bare (0001) face of beta-Si3N4, N atom (bonded to 2 H and C, and to Si of the surface) of intact adsorbed aniline, 0.67 nm⁻² coverage by HSE06 ΔSCF on r²SCAN+rVV10 geometries (remark: its lab check passed, but had no case like this; the surface is metastable, as it has a lower form) => core-level N 1s binding energy (from the vacuum level of the adsorbate-free surface, calibrated to one measured line) 407.37 eV, core-level N 1s binding-energy shift (relative to the substrate's own line) 4.71 eV
gaseous ethylenediamine, N atom (bonded to 2 H and C; N-C 1.47 Å), single molecule in vacuum by HSE06 ΔSCF on r²SCAN+rVV10 geometries => core-level N 1s binding energy (from the vacuum level, calibrated to one measured line) 404.98 eV, core-level N 1s binding-energy shift (relative to N bonded to 3 H in gaseous NH3) -0.54 eV